Crystal & System & Theory & Remark & Length of the new Si-I bond in the product [Å] \\
\hline
4H-SiC(0001), with one H on each top Si atom & etch step (*C)3Si• + CF3I(g) → (*C)3SiI + CF3(g) (the dangling bond taking I from CF3I), 0.98 nm² cell & r2SCAN+rVV10 & on the hexagonally stacked one of this polytype's two terraces & 2.49 \\